First-principles data

zinc silicon nitride (ZnSiN2) (space group P3m1), biaxially strained by +1.5% in the (0001) plane
functional: DFT-PBE
strain perpendicular to the (0001) plane: -0.625 %

AuSbS2 (space group P4mm), under uniaxial strain of +2.4% in the [110] direction, other dimensions fixed
functional: PBE+D3(BJ)
density of states N(E) averaged over approximately E_F ± 0.2 eV: 0.233 states/eV per atom
avg. Fermi velocity v_F: 10.36 10⁵ m/s
uniaxial tensile stress (negative in compression): 3.712 GPa

Sr3GeSe4 (space group Pm-3m)
functional: DFT-PBE
average electron effective mass: 0.15 m_0

Sc4Al3N7 (space group C2/m)
functional: DFT (r2SCAN)
mean atomic volume: 10.1 Å3/atom

beta-gallium nitride
functional: DFT (LDA)
bulk modulus: 202 GPa
measured: GaN (hexagonal, P63mc): bulk modulus 188 GPa

Ti2Ir3Pt3B2 (space group P4mm)
functional: DFT-PBE
mean atomic volume: 14.7 Å3/atom

lithium tetraiodoindate (LiInI4) (space group R-3m)
functional: optB88-vdW
density of states N(E) averaged over approximately E_F ± 0.4 eV: 0.814 states/eV per atom

Cu2InAlTe4 (space group I-4), +2.4% uniaxial strain along [110]
functional: r²SCANh
remark: doubtful: it includes the strain energy of another functional's geometry
ΔE vs. the undeformed cell: 1.405 meV/atom

VW2Si6 (space group Fmmm)
functional: optB86b-vdW
formation enthalpy: -0.35 eV atom⁻¹

Nb2O5 (space group P21/m)
functional: PBE+D3(BJ)
density: 4.923 g/cm³
unit-cell edge length a: 6.687 Å
unit cell dimension b: 3.806 Å
lattice parameter c: 7.046 Å
conventional unit-cell parameter β: 90.04 deg
measured: Nb2O5 (phase not stated): density 4.5 g/cm³

ordered CoGe0.5Si0.5 (space group P21), biaxially strained by +1% in the (001) plane
functional: DFT-PBEsol
mean atomic volume: 11.4 Å3/atom

tungsten dioxide (WO2), sheet
functional: DFT-PBE
E_vac − E_CBM: 4.97 eV